Crystal & Space group & Functional & Remark & K/μ & Longitudinal sound velocity vL [km s⁻¹] & Shear-wave speed cs [km s⁻¹] & Average speed of sound [km s⁻¹] & θ_Debye [K] & κL,min [W/mK] \\
\hline
CoTi3Hf3As2 & P-62m & r²SCAN & metallic, and in good metals electrons carry most of the heat & 1.77 & 5.24 & 2.98 & 3.31 & 383 & 0.94 \\
VSb2 & I4/mcm & r²SCAN & metallic, and in good metals electrons carry most of the heat & 2.03 & 3.95 & 2.16 & 2.40 & 258 & 0.60 \\